Calculations on ZrLa4Si2O12 (space group R-3, no. 148) with PBEsol (remark: doubtful: the cell and its end members may not have kept one structure) yield an energy of mixing from La4Zr3O12 and La4Si3O12 in the R-3 structure of 6.993 meV/atom.
Calculations on Zr2La4SiO12 (space group R-3, no. 148) with PBEsol (remark: doubtful: the cell and its end members may not have kept one structure) yield an energy of mixing from La4Zr3O12 and La4Si3O12 in the R-3 structure of 13.83 meV/atom.